Calculated properties

GaMn6V5 (Immm) was studied in r2SCAN, where its elastic constant (C13) equals 0.4 GPa. Within r2SCAN with HSE06 band edges, W on Ta's site in Zn2TaN3 (Cmc21) (in equilibrium with the phases into which the crystal would decompose) is found to have a formation energy with Fermi level at valence band top (charge +1) of -1.48 eV. Bi14O24W (P1) was studied in r2SCAN, where its hole Frohlich coupling equals 5.90. Pd2RhTi3 (Pmmm) was studied in r2SCAN, where its net moment equals 0.35 μB/atom. bismuth selenide monolayer/purple plague (111) was studied in r2SCAN+rVV10 with HSE06 band edges (remark: this method failed a lab check: a barrier's change between two contacts, against spectra), where its electron barrier equals -1.138 eV. Within r2SCAN, amorphous Fe67B22C6Ta5 (remark: a learned potential made the glass; the density missed its lab check) is found to have a Young's modulus of 167.823 GPa, a mean coordination by solid-angle shells of 11.790 and a mean bond length by solid-angle shells of 2.443 Å. PoSnZr (P4/nmm) was studied in r2SCAN+rVV10, where its lowest plasmon equals 16.28 eV and its width of hyperbolic range equals 0.35 eV. Sc12Co6Ru (Im-3) was studied in r2SCAN, where its magnon bandwidth equals 353 meV. Within r2SCAN+U, AsMnO6Zn (P-31c) is found to have a bulk over shear modulus of 3.12. Within r2SCAN+rVV10, Pnma SrRuO3(100) on Pnma YCrO3(001) is found to have an interface dipole of 0.64 eV. Within r2SCAN+rVV10 shifted to the HSE06 gap, CeCs3Pu2Se6 (C2/m) is found to have a refractive index at long wavelengths of 2.13, an electronic permittivity of 4.55, a refractive index at 589 nm of 2.22, a birefringence at long wavelengths of 0.137, a birefringence at 589 nm of 0.186 and an onset of direct absorption at 1 per μm of 2.52 eV. YFeIr (Imma) was studied in r2SCAN + spin-orbit coupling, where its magnetic anisotropy constant equals 2.33 MJ/m³, its magnetic anisotropy energy equals 0.76 meV per magnetic atom, its magnetic anisotropy field equals 9.7 T, its magnetic hardness parameter equals 2.83 and its bound on the energy product equals 73 kJ/m³. Within r2SCAN, the V(Ge)^{×} defect in CuGeHf (I4/mmm) (Ge-rich) is found to have a unrelaxed formation energy of 3.42 eV. Within r2SCAN with HSE06 band edges, interstitial O in CuNb3O8 (P21/c) (remark: further charges may be stable) is found to have a zero phonon line (hole capture at charge -2) of 0.98 eV. Within r2SCAN with HSE06 band edges, the Cl(O) defect in Ca2O4Sn (Pbam) (site 4g at 0.23 0.05 0) is found to have a unpaired electrons (charge -1) of 0.00. Within r2SCAN, F12Hg3LiRb2 (R-3) is found to have a magnetisation of 0.12 T. Br2PdSe6 (P-1) was studied in r2SCAN+rVV10 and r2SCAN, where its electron polaron mass equals 1.4 m_e. C4H12AuN (P4/nmm) was studied in r2SCAN+rVV10, where its field gradient Vzz (Au) equals -0.23 ×10²¹ V/m² and its field gradient's asymmetry (Au) equals 0.00. Ba2FeO6Os (R-3m) was studied in r2SCAN+U, where its field gradient Vzz (Fe) equals -0.162 ×10²¹ V/m². The 197Au Mössbauer parameters of AuF6Sr (P-1) was studied in r2SCAN, where its quadrupole splitting (Au) equals -2.38 mm/s, its field gradient Vzz (Au) equals -22.3 ×10²¹ V/m² and its field gradient's asymmetry (Au) equals 0.19. Within HSE06, O vacancy in Ba2MgSi2O7 (C2/c) (site 8f at 0.2 0.16 0.77) is found to have a transition level above valence band (+2/0) of 3.26 eV and a transition level below conduction band (+2/0) of 2.99 eV. BiNi2Sc5 (I4/mcm) was studied in r2SCAN, where its mean Bader basin volume (Sc) equals 13.9 Å³, its mean Bader basin volume (Ni) equals 26.9 Å³ and its mean Bader basin volume (Bi) equals 42.5 Å³. Ru3TiV2 (P4/mmm) was studied in r2SCAN, where its volume equals 13.8 Å³/atom. Cr4PdRh (F-43m) was studied in r2SCAN + spin-orbit coupling, where its magnetic anisotropy constant equals 0.65 MJ/m³ and its magnetic anisotropy energy equals 0.082 meV per magnetic atom. Within r2SCAN, Co3Pt (Pmmn) is found to have a field gradient Vzz (Pt) of -0.91 ×10²¹ V/m² and a field gradient's asymmetry (Pt) of 0.37. Al2IrSr (Cmcm) was studied in r2SCAN, where its quadrupole coupling size (Ir) equals 403 MHz and its highest NQR line (Ir) equals 202 MHz. Within r2SCAN+U, BiO12W4 (Fmmm) is found to have an electrons per atom (filled shells, O 2p) of 4.9 and a band centre from the Fermi level (filled shells, O 2p) of -5.24 eV. Se on Si's site in amorphous Si3N4 was studied in HSE06 (remark: this method failed its lab check in oxides; a learned potential made the glass), where its standard deviation over sites of the transition level above valence band (+2/+1) equals 0.54 eV. Hole-type charge carriers in Cd7MgO8 (P3m1) was studied in HSE06 + spin-orbit coupling, where its Seebeck coefficient at 900 K (doping 1e+18 per cm³) equals 782 μV/K, its Seebeck coefficient at 900 K (doping 1e+19 per cm³) equals 585 μV/K, its Seebeck coefficient at 900 K (doping 1e+20 per cm³) equals 388 μV/K and its Seebeck coefficient at 900 K (doping 1e+21 per cm³) equals 197 μV/K. Within r2SCAN with HSE06 band edges, the C(O) defect in BaO4W-II (site 4e at 0.22 0.73 0.55, in the growth that favours it most) (remark: further charges may be stable) is found to have a formation energy with Fermi level at valence band top (charge +2) of -1.75 eV. marcasite FeS2 (Pnnm) was studied in r2SCAN, where its hole polaron mass equals 1.0 m_e. SbTiY (I4/mmm) was studied in r2SCAN + spin-orbit coupling, where its orbital moments (spins along [110], Ti) equals -0.030 μB and its orbital moments (spins along [1 −1 0], Ti) equals -0.022 μB.